Simulation summary

formula, space group, system, method, remark, result
BeHgS2, R3m, "(11-20) surface, 7.5 Å film", HSE12, -, EA 3.66 eV
TaCoNiSi3, R3m, "Mn dopant on a Co site, 1 in 4", r2SCAN, -, "near-Fermi-level density of states (DOS, window half-width ≈ 0.4 eV) 0.259 states/eV per atom"
In4GaAs4Sb, Cm, -, r2SCAN, -, separation of the closest pair of atoms 2.474 angstrom
Ag3Te, I4/mmm, "(100) surface, 6.4 Å film", r2SCAN, -, specific surface energy 0.54 J m⁻²
NaLiPb2S3, Cm, -, HSE06, -, formation energy -0.86 eV per atom
Mn2FeCo, I-4m2, "(100) surface, 3.5 Å film", HSE06, doubtful: it includes the strain energy of another functional's geometry, specific surface energy 0.00 J m⁻²
MgYAuAg, F-43m, "(110) surface, 4.9 Å film", PBEsol, -, calculated band gap 0.00 eV
Cs2LiSb, Cmcm, -, r2SCAN, -, a-axis lattice constant 11.74 angstrom; cell parameter along the b axis 8.850 angstrom; unit-cell parameter c 6.783 angstrom; ρ 3.719 g/cm3; avg. NN distance rNN 3.295 angstrom; average distance d_avg from Cs to the 15 nearest atoms 4.271 angstrom
TiTa2Mo, Immm, "(010) surface, 4.6 Å film", r2SCAN, -, "near-Fermi-level density of states (DOS, window half-width ≈ 0.2 eV) 1.460 states/eV per atom"
ordered Mg0.5Zn0.5Hf2, P4/mmm, -, MACE-MPA-0 (machine-learned potential), -, GH 44.53 GPa; polycrystalline Young's modulus (Hill) 115.3 GPa; second-order elastic constant C11 166.8 GPa; second-order elastic constant C12 35.69 GPa; second-order elastic constant C13 82.38 GPa; second-order elastic constant C33 107.9 GPa
Hf3S2SeTe3, -, "neutral S vacancy in a sheet, 36-atom cell, from the pure elements", HSE06, doubtful: it includes the strain energy of another functional's geometry, E_form 4.27 eV
MgY2, P4/mmm, "(110) surface, 10.3 Å film", WC, -, E_vac − EF 2.53 eV